Calculated properties

Task: estimate the PET-OMat-S (machine-learned potential) result for monoclinic AlAgCu2 (P2/m).
Answer: bulk modulus K 116 GPa

Task: estimate the PET-OMat-S (machine-learned potential) result for orthorhombic RuAsSb (Pmn21).
Answer: bulk modulus K 128 GPa